First-principles data

DFT (PBEsol) run on BaSrHfSnO6 (F-43m, no. 216) finished: conduction-band effective mass = 0.35 m0
rev-vdW-DF2 run on Pb4SeS3 (P4/mmm) (remark: doubtful: the gap is so narrow that the bands may be inverted) finished: conduction-band effective mass = 0.15 m0
DFT (PBEsol) run on Al3P2As (Cm) (remark: doubtful) finished: conduction-band effective mass = 0.32 m0
DFT (PBE) run on GaAlP2 (R3m), +3% biaxial strain in the (11-20) plane, other dimensions held finished: conduction-band effective mass = 0.12 m0
DFT (PBEsol) run on ordered Ge1.5Si1.5N4 (P31c, no. 159), +3% equibiaxial strain in (0001) finished: conduction-band effective mass = 0.34 m0
DFT (PBEsol) run on Rb2GeSe3 (C2/m, no. 12), +1.5% equibiaxial strain in (001) finished: conduction-band effective mass = 0.97 m0
DFT (PBEsol) run on ordered Mg0.75Zn0.25F2 (Imm2, no. 44) finished: conduction-band effective mass = 0.54 m0
DFT (PBE) run on cadmium aluminum niobium sulfide Cd2AlNbS6 (R3, no. 146) finished: conduction-band effective mass = 0.33 m0
PBE+D4 run on Ga2Al2AsP3 (Fmm2, no. 42), +2% strain along the [010] axis, no transverse cell relaxation (remark: doubtful) finished: conduction-band effective mass = 0.19 m0
revPBE+D3(BJ) run on Si2N2O (Cmc21, no. 36), +1% biaxial strain parallel to (001), zero out-of-plane strain finished: conduction-band effective mass = 0.48 m0
DFT (PBE) run on lanthanum yttrium aluminum oxide LaYAl2O6 (R32, no. 155) finished: conduction-band effective mass = 1.30 m0
GLLB-SC run on H4SnN2F2 (C2/m, no. 12), [001]–[010] shear strain: +2.25% finished: conduction-band effective mass = 0.47 m0